Computed values

r2SCAN predicts that CsNiCrF6 (Imma) has a formation enthalpy of -2.88 eV/atom. r2SCAN predicts that monoclinic Cd1 Hg1 O2 (C2/m) has a B_0 of 57 GPa. DD-r2SCANH with spin-orbit coupling gives hexagonal Ba2 Cl6 Sr1 (P-6) a difference between the lowest direct and fundamental band gaps (E_dir − E_g) in DD-r2SCANH of 0.00 eV. r2SCAN gives Ba3Y2Cu2PtO10 (C2/m) a crystal density of 6.88 g/cm³, an energy relative to the most stable decomposition products of -10 meV/atom and a cohesive energy of 5.54 eV/atom. r2SCAN gives rhombohedral F2 O1 Ti1 (R-3) a formation enthalpy of -3.52 eV/atom. r2SCAN+D4 gives monoclinic Cl2 N2 S2 Te1 (C2/c) a cell volume per atom of 23.0 Å3/atom. HSE06 predicts that orthorhombic Br1 Cl1 Mn1 (Pmn21) has a theoretical band gap of 4.26 eV. r2SCAN gives rhombohedral Ga1 Ni1 Se8 V3 (R3m) a cell volume per atom of 20.8 Å3/atom. r2SCAN gives GdCo3Al2 (P6/mmm) a net magnetization of 0.81 μB per atom. r2SCAN+rVV10 gives tetragonal Br4 Cs2 I2 Pd1 (I4/mmm) a crystal density of 4.99 g/cm³, an energy relative to the most stable decomposition products of -9 meV/atom and a cohesive energy of 2.77 eV/atom. r2SCAN predicts that rhombohedral C3 K1 O2 Ti4 (R-3m) has a formation enthalpy of -1.67 eV/atom. r2SCAN predicts that hexagonal B6 Ta1 Ti1 Zr1 (P6mm) has a shear modulus of 238 GPa and a tensile modulus of 553 GPa. PBE predicts that cubic Cl6 Cs2 Sb1 (Fm-3m) has a theoretical band gap of 0.00 eV. r2SCAN gives cubic As1 Ir1 Te1 (P213) a crystal density of 10.98 g/cm³, an energy relative to the most stable decomposition products of -52 meV/atom and a cohesive energy of 4.59 eV/atom. As measured, As1 Ir1 Te1 (pyrite-type derivative) has a density of 11.19 g/cm³ (298 K, X-ray density). r2SCAN gives cubic Al1 Mn1 Pd1 Zn1 (F-43m) a crystal density of 7.33 g/cm³, a cohesive energy of 3.52 eV/atom and a DOS at E_F of 0.336 per eV per atom. r2SCAN predicts that cubic Ac1 Na1 O6 Ti2 (Fm-3m) has a cell volume per atom of 11.9 Å3/atom. r2SCAN+rVV10 gives orthorhombic H1 O1 Rb1 (Amm2) a cell volume per atom of 15.7 Å3/atom. r2SCAN gives hexagonal C2 Ta1 W1 (P63/mmc) a crystal density of 14.69 g/cm³, a cohesive energy of 7.99 eV/atom and a DOS at E_F of 0.32 per eV per atom. r2SCAN gives monoclinic Cr1 F5 Sc1 (C2/c) (remark: the magnetic order is undecided) a highest magnetic moment on any atom of 3.02 μ_B, a magnetization of 0.45 T and an energy by which FM order is favored over the best competing order of 0.0 meV per magnetic atom. PBE gives trigonal H1 Sc2 (P-3m1) a crystal density of 2.92 g/cm³, an energy relative to the most stable decomposition products of 29 meV/atom, a cohesive energy of 3.81 eV/atom and a DOS at E_F of 0.82 per eV per atom. r2SCAN+rVV10 gives GdMgNi3Pt (R3m) a highest magnetic moment on any atom of 7.08 μ_B, a magnetization of 0.83 T and a magnitude of the spin polarisation P at the Fermi energy of 38 %. r2SCAN, on the structure from HSE06, of the electrons alone, at long wavelengths predicts that rhombohedral Be1 C1 F1 Li1 O3 (R3) has a r2SCAN refractive index of 1.419 and a birefringence Δn (r2SCAN) of 0.151. r2SCAN gives monoclinic B1 H6 In1 Rb2 (P21/m) a cell volume per atom of 18.8 Å3/atom. r2SCAN linear response predicts that orthorhombic Cr1 Li3 Mn1 P2 (Pccm) (transition: Néel) has a θ_CW (linear response) of -2984 K.